Simulation summary

Compound  Space group  Method  Remark  Result
Pb3CdS2Se2  R-3m  DFT (LDA)  -  hole conductivity effective mass (directional harmonic mean) 0.321 m₀
Na3Sr3Zn3Bi2As  Imm2  r²SCAN+D4  -  hole conductivity effective mass (directional harmonic mean) 0.210 m₀; mixing energy relative to NaSrZnBi and NaSrZnAs in the F-43m structure -8.087 meV per atom
Cs2AgRhCl6  Fm-3m  DFT (r2SCAN)  -  hole conductivity effective mass (directional harmonic mean) 3.185 m₀
Ga4BP5  R3m  AM05  -  hole conductivity effective mass (directional harmonic mean) 0.224 m₀
Ti2Sn2O7  C2/m, #12  DFT (LDA)  -  hole conductivity effective mass (directional harmonic mean) 0.242 m₀
BaCa3Te4  Pm-3m  DFT (PBEsol)  -  hole conductivity effective mass (directional harmonic mean) 0.309 m₀; Voigt–Reuss–Hill shear modulus 22.25 GPa; Hill Young's modulus EH 55.79 GPa; stiffness matrix element C11 89.42 GPa; stiffness matrix element C12 11.87 GPa
CsRbKBi  F-43m, #216  TASK  doubtful  hole conductivity effective mass (directional harmonic mean) 1.123 m₀
BeCdSSe  P3m1, #156  DFT (PBEsol)  -  hole conductivity effective mass (directional harmonic mean) 0.352 m₀